{"compound": "W3Se4STe", "space_group": "P1", "method": "LC-ωPBE", "remark": "doubtful: it includes the strain energy of another functional's geometry", "energy of mixing from W3S5Te and W3Se5Te in the Cm structure [meV/atom]": 2.868}